Task: estimate the RPBE on rescaled rev-vdW-DF2 geometries result for outward diffusion of H at the TiN(100) surface (H areal density 1.4 nm⁻², from the energetically preferred site 2.15–4.3 Å below the surface to that in the top 2.15 Å) (remark: not checked against measurements).
Answer: overall activation energy (no ZPE) 0.63 eV

Q: What does HSE06 give for Al on Ga's site next to Be on Ga's site in beta-Ga2O3 in C2/m (charge +1, spin 1, on the Ga site with 4 O at a mean 1.84 Å and the Ga site with 6 O at a mean 2.00 Å, about C1 symmetry, nucleus: Ga with 6 O at 1.91 to 2.18 Å, 2.18 Å from the atom with the most spin) (remark: the isotropic part lacks core polarization)?
A: The principal value of A(⁶⁹Ga) closest to zero is -19.4 MHz, the middle principal value of A(⁶⁹Ga) by magnitude is -19.6 MHz and the ⁶⁹Ga principal hyperfine coupling constant (largest in magnitude) is -19.8 MHz.